Computed values

Calculations on orthorhombic lithium lead hafnium selenide Li$_2$PbHfSe$_4$ (Pmm2, #25) (under 1 GPa pressure) with LDA (remark: doubtful: the gap is so narrow that the bands may be inverted) yield a hole mass (harmonic mean over directions) of 0.411 m_e.